Simulation summary

We ran HSE06@PBE on a two-dimensional crystal of In$_{2}$Sb$_{4}$Se$_{6}$Te$_{3}$ and found that its calculated band gap E$_{g}$ is 0.61 eV. We ran MS2 on a two-dimensional crystal of trigonal HfSeTe (P3m1) (thickness 1 layer) and found that its ionization potential (IP) is 4.84 eV. When Ta3Mn3Sn2 (P-6m2) is calculated with DFT (PBEsol), the heat of formation is 0.11 eV per atom. When the (10-10) facet of hexagonal zinc telluride (ZnTe) (P6$_{4}$22) (d$_{slab}$ = 13.5 Å) is calculated with HSE06@PBE, the calculated band gap E$_{g}$ is 1.44 eV. In experiments on bulk ZnTe (zincblende, F-43m), the band gap is 2.3 eV. When F substituting for C in TaMoCN (R3m) (1 in 7) is calculated with DFT (PBEsol), the N(E) within ~0.4 eV of E$_{F}$ is 0.384 states/eV per atom. When trigonal GeSi$_{5}$C$_{5}$Sn (P3m1) is calculated with DFT (PBEsol), the a is 3.219 Å and the c-axis length is 16.75 Å. We ran DFT (r2SCAN) on a two-dimensional crystal of GeIn$_{2}$Te$_{4}$ and found that its N(E) within ~0.4 eV of E$_{F}$ is 0.237 states/eV per atom. When rhombohedral magnesium zinc oxide (Mg$_{3}$ZnO$_{4}$) (R-3m) is calculated with HSEsol, the calculated band gap E$_{g}$ is 5.06 eV.